Within GGA-PBEsol, Bh CoPt [P6̄m2] is found to have a magnetic moment per atom of 1.11 μ_B/atom. As measured, CoPt (tetragonal, P4/mmm) has a saturation moment per atom of 1.18 μB (low temperature).

Within GGA-PBEsol, a (001)-oriented surface of NiO [Fm3̄m] (6.1 Å thick layer) (remark: not the ground state; doubtful) is found to have a magnetic moment per atom of 0.49 μ_B/atom.